Benchmark for Dy2MgTiO6 (P21/c)

Static dielectric constant. Calculations give 23.2 with PBE0 and 22.4 with r2SCAN+rVV10. Measurements give 23 (ceramic, at 10 GHz).